First-principles data

sapphire (Al2O3), chromium-on-aluminum substitution, charge -2, spin 5/2, about C3 symmetry, nucleus: Al with 6 O at 1.80 to 2.10 Å, 2.87 Å from the atom with the most spin, mean of 3 alike / HSE06 (remark: the isotropic part lacks core polarization) / smallest-magnitude principal value of the ²⁷Al hyperfine tensor -0.38 MHz / aluminum-27 A-tensor principal value ranked second by magnitude -0.51 MHz / largest-magnitude principal value of the ²⁷Al hyperfine tensor 1.89 MHz
wurtzite AlN, defect pair of a zinc-on-aluminum substitution and an interstitial hydrogen atom, charge +1, spin 1/2, about Cs symmetry, nucleus: Al with 4 N at 1.86 to 1.94 Å, 1.94 Å from the atom with the most spin / HSE06 (remark: the isotropic part lacks core polarization) / smallest-magnitude principal value of the ²⁷Al hyperfine tensor -18.6 MHz / aluminum-27 A-tensor principal value ranked second by magnitude -22.2 MHz / largest-magnitude principal value of the ²⁷Al hyperfine tensor -22.3 MHz
HfZrO4 (space group Pc), Al on Hf's site next to La on Hf's site, polar orthorhombic phase, Hf and Zr in alternate (001) planes, charge -1, spin 1/2, about C1 symmetry, nucleus: Al with 6 O at 1.88 to 2.02 Å, part of the defect, 1.88 Å from the atom with the most spin / HSE06 (remark: this charge is never the stable one; the isotropic part lacks core polarization) / smallest-magnitude principal value of the ²⁷Al hyperfine tensor -28.9 MHz / aluminum-27 A-tensor principal value ranked second by magnitude -31.2 MHz / largest-magnitude principal value of the ²⁷Al hyperfine tensor -31.7 MHz